ωB97X-D3(BJ) predicts that the transition state of the gas-phase ligand metathesis of PtF6 with SiCl4 yielding PtClF5 and SiCl3F (step 2 of 2 along the triplet reaction coordinate) has a length of the Pt–F bond that is cleaved in the reaction of 2.58 Å, a Pt–F Mayer BO (bond cleaved in the reaction) of 0.08, a length of the Si–Cl bond that is cleaved in the reaction of 4.46 Å, a Si–Cl Mayer BO (bond cleaved in the reaction) of 0.00, a separation of the platinum and chlorine atoms between which the reaction forms a bond of 3.06 Å and a Mayer bond order (MBO) of the Pt–Cl bond created during the reaction of 0.18.